DFT results

Q: What does PBEsol give for SrSc2SnO6 [R3] (at 4 GPa)?
A: The wavenumber of the lowest-lying optical phonon at the Brillouin zone centre (negative if imaginary) is 120.9 cm-1, the average electronic part of the relative permittivity is 4.500, the zero-frequency electronic refractive index (directional average) is 2.121 and the ne − no is -0.076.

Task: estimate the r2SCAN result for AgNaSn₂F₆ (silver sodium tin fluoride) [R3].
Answer: wavenumber of the lowest-lying optical phonon at the Brillouin zone centre (negative if imaginary) 66.13 cm-1

Q: What does HSE06 give for Cd₄SSeTe₂ [Cm]?
A: The wavenumber of the lowest-lying optical phonon at the Brillouin zone centre (negative if imaginary) is 33.65 cm-1.

Q: What does PBEsol give for MgCN2 [R-3m]?
A: The wavenumber of the lowest-lying optical phonon at the Brillouin zone centre (negative if imaginary) is 255.1 cm-1.

Q: What does r2SCAN give for AuCuIn2Te4 [I-4]?
A: The wavenumber of the lowest-lying optical phonon at the Brillouin zone centre (negative if imaginary) is 29.81 cm-1.

Q: What does HSE06 give for Sr₃Al₂As₃P [C2] (uniaxial [100] strain of -2.4%)?
A: The wavenumber of the lowest-lying optical phonon at the Brillouin zone centre (negative if imaginary) is 57.14 cm-1.

Q: What does rigid-ion Morse (force field) give for anatase-type SnO2 [I41/amd]?
A: The wavenumber of the lowest-lying optical phonon at the Brillouin zone centre (negative if imaginary) is 173.4 cm-1.

Q: What does BEEF-vdW give for Al₄AsSb₃ [P3m1]?
A: The wavenumber of the lowest-lying optical phonon at the Brillouin zone centre (negative if imaginary) is 43.21 cm-1.

Task: estimate the r2SCAN result for Zn7Se5Te2 [R3m].
Answer: wavenumber of the lowest-lying optical phonon at the Brillouin zone centre (negative if imaginary) 26.68 cm-1, mean phonon thermal conductivity κph at a temperature of 300 K 10.87 W/(m K), phonon thermal conductivity perpendicular to the c-axis at 300 K 11.57 W/(m K) and orientation-averaged phonon thermal conductivity at 300 K for isotopically pure material 11.36 W/(m K)

Q: What does r2SCAN+D3(BJ) give for YAlCl6 [C2]?
A: The wavenumber of the lowest-lying optical phonon at the Brillouin zone centre (negative if imaginary) is 48.11 cm-1.

Task: estimate the PBEsol result for CdHg₃STe₃ [R3m].
Answer: wavenumber of the lowest-lying optical phonon at the Brillouin zone centre (negative if imaginary) 13.74 cm-1

Q: What does PET-OMAD-S (machine-learned potential) give for Zr5Mo2 [I4/mmm]?
A: The wavenumber of the lowest-lying optical phonon at the Brillouin zone centre (negative if imaginary) is 42.27 cm-1.